Calculated properties

Pd3PtSe4 [P42/m] by r²SCAN → nearest neighbours (Pt–Se) 2.43 Å, nearest neighbours (Pd–Se) 2.47 Å
NaCd4SbP2 [R-3m] by r2SCAN+rVV10 → nearest neighbours (Cd–P) 2.58 Å, nearest neighbours (Cd–Sb) 2.90 Å, nearest neighbours (Na–P) 3.11 Å